Formula, Symmetry, Case, Method, Remark, Result
RbAlPH, P63mc, +1.5% biaxial strain in the (0001) plane, PBEsol, -, E_strained − E_unstrained 3.157 meV/atom; mean biaxial stress (tension positive) 1.554 GPa
AgLi2PS4, "I-42m, no. 121", under +6.75% shear between [100] and [001], PET-OMat-S (machine-learned potential), -, E_strained − E_unstrained 5.073 meV/atom; shear component of the stress tensor 1.181 GPa
B2 PdAl, Pm-3m, +2.4% biaxial strain in the (001) plane, SG4, "doubtful: the k-mesh, or the interpolation on it, may be too coarse", E_strained − E_unstrained 5.510 meV/atom; mean biaxial stress (tension positive) 3.591 GPa
Y2In, "P63/mmc, no. 194", under uniaxial strain of +1.2% in the [1-100] direction, PET-OMat-S (machine-learned potential), -, E_strained − E_unstrained 0.636 meV/atom; uniaxial tensile stress (negative in compression) 0.577 GPa
Ba2LuPO6, "Fm-3m, no. 225", +1.6% equibiaxial strain in (001), PBEsol, -, E_strained − E_unstrained 6.102 meV/atom; mean biaxial stress (tension positive) 4.777 GPa
FeN4, "P-1, no. 2", "-3% biaxial strain in (001), no Poisson relaxation", PET-OMat-S (machine-learned potential), -, E_strained − E_unstrained 33.02 meV/atom; mean biaxial stress (tension positive) -25.72 GPa
Pb5C4Ge, "I-4m2, no. 119", +1% equibiaxial strain in (001), PET-OMat-S (machine-learned potential), -, E_strained − E_unstrained 1.279 meV/atom; mean biaxial stress (tension positive) 0.938 GPa
GaIn4P2As3, "Imm2, no. 44", +2% equibiaxial strain in (001), SevenNet-l3i5+D3(BJ) (machine-learned potential), -, E_strained − E_unstrained 5.631 meV/atom; mean biaxial stress (tension positive) 1.681 GPa
ordered Mg0.4Cd0.6Te, "R3m, no. 160", -1% equibiaxial strain in (10-10), PBEsol, -, E_strained − E_unstrained 1.203 meV/atom; mean biaxial stress (tension positive) -0.571 GPa
AlNbO4, "P2/c, no. 13", +2% equibiaxial strain in (100), PBEsol, -, E_strained − E_unstrained 7.147 meV/atom; mean biaxial stress (tension positive) 5.753 GPa
AlCu, P6/mmm, -1.2% uniaxial strain along [1-100], SevenNet-0 (machine-learned potential), -, E_strained − E_unstrained 0.687 meV/atom; uniaxial tensile stress (negative in compression) -1.191 GPa
BiSbSeTe2, P2/m, "+1.5% uniaxial strain along [010], other dimensions held", r²SCAN+D3(BJ), -, E_strained − E_unstrained 1.700 meV/atom; uniaxial tensile stress (negative in compression) 1.131 GPa
monoclinic Cu2SiS3, Cc, +3.6% shear strain between [010] and [100], PBEsol, -, E_strained − E_unstrained 2.941 meV/atom; shear component of the stress tensor 1.532 GPa
FrCsPb2F6, "Fm-3m, no. 225", "-2.4% biaxial strain in (111), no Poisson relaxation", PET-MAD-S 1.6 (machine-learned potential), -, E_strained − E_unstrained 8.517 meV/atom; mean biaxial stress (tension positive) -2.619 GPa
TaNi5, "P-62m, no. 189", under uniaxial strain of -4.5% in the [0001] direction, MACE-MPA-0 (machine-learned potential), -, E_strained − E_unstrained 22.23 meV/atom; uniaxial tensile stress (negative in compression) -13.28 GPa
CdZn2SSe2, "Cm, no. 8", under uniaxial strain of +2% in the [100] direction, Stillinger-Weber (force field), -, E_strained − E_unstrained 2.741 meV/atom; uniaxial tensile stress (negative in compression) 1.923 GPa
chalcopyrite AgInS2, -, under +3% shear between [100] and [001], r²SCAN, -, E_strained − E_unstrained 1.453 meV/atom; shear component of the stress tensor 0.630 GPa
InSbTe3, "R3m, no. 160", under +1.5% shear between [1-100] and [0001], r²SCAN+D4, -, E_strained − E_unstrained 0.095 meV/atom; shear component of the stress tensor 0.064 GPa
Sc2SiGeO7, "Cm, no. 8", "-2.25% biaxial strain in (001), no Poisson relaxation", rigid-ion Morse (force field), -, E_strained − E_unstrained 14.52 meV/atom; mean biaxial stress (tension positive) -9.009 GPa
Sn2Ge2S3Se, "Cm, no. 8", +1% equibiaxial strain in (001), LDA, -, E_strained − E_unstrained 1.217 meV/atom; mean biaxial stress (tension positive) 0.921 GPa
TaAsO5, "P4/nmm, no. 129", "-3.6% uniaxial deformation along [110], cell otherwise fixed", PET-OMAD-S (machine-learned potential), -, E_strained − E_unstrained 11.85 meV/atom; uniaxial tensile stress (negative in compression) -8.270 GPa
KTaAs2, "I-42d, no. 122", +1.6% equibiaxial strain in (001), r²SCAN+SOC, -, E_strained − E_unstrained 1.782 meV/atom; mean biaxial stress (tension positive) 0.535 GPa
Ga3AlPAs3, "Pmm2, no. 25", "+1.5% biaxial strain in (001), no Poisson relaxation", r²SCAN+D4, -, E_strained − E_unstrained 5.411 meV/atom; mean biaxial stress (tension positive) 2.553 GPa
In2ZrF6, "C2/m, no. 12", under uniaxial strain of -2% in the [100] direction, PET-MAD-S 1.6 (machine-learned potential), -, E_strained − E_unstrained 0.917 meV/atom; uniaxial tensile stress (negative in compression) -0.760 GPa
Mg3Hf2TiIr3Al3, "Imm2, no. 44", +1.5% equibiaxial strain in (001), r²SCAN, -, E_strained − E_unstrained 3.818 meV/atom; mean biaxial stress (tension positive) 2.567 GPa
Cs2KMoBrF5, "I4mm, no. 107", -1.5% equibiaxial strain in (001), CHGNet 0.3.0+D3(BJ) (machine-learned potential), -, E_strained − E_unstrained 1.772 meV/atom; mean biaxial stress (tension positive) -0.791 GPa
ZrS3, P21/m, "+2.25% uniaxial strain along [100], other dimensions held", rev-vdW-DF2, -, E_strained − E_unstrained 3.233 meV/atom; uniaxial tensile stress (negative in compression) 2.139 GPa
Y3Sc2InN6, "C2/m, no. 12", under uniaxial strain of +3.6% in the [010] direction, MACE-MPA-0+D3(BJ) (machine-learned potential), -, E_strained − E_unstrained 14.38 meV/atom; uniaxial tensile stress (negative in compression) 8.982 GPa
GaAlS2Se, "Cm, no. 8", under uniaxial strain of -2.4% in the [010] direction, PET-OMAD-S (machine-learned potential), -, E_strained − E_unstrained 3.604 meV/atom; uniaxial tensile stress (negative in compression) -2.227 GPa
ordered InAs0.25P0.75, "Pm-3m, no. 221", "+2% uniaxial deformation along [110], cell otherwise fixed", HSE06, -, E_strained − E_unstrained 3.144 meV/atom; uniaxial tensile stress (negative in compression) 2.380 GPa
Cs2GeP2, "Ibam, no. 72", "-3.6% biaxial strain in (100), no Poisson relaxation", PBEsol+D3, -, E_strained − E_unstrained 18.63 meV/atom; mean biaxial stress (tension positive) -2.811 GPa
rock-salt MgTe, -, +1.5% equibiaxial strain in (111), LAK, -, E_strained − E_unstrained 4.048 meV/atom; mean biaxial stress (tension positive) 1.528 GPa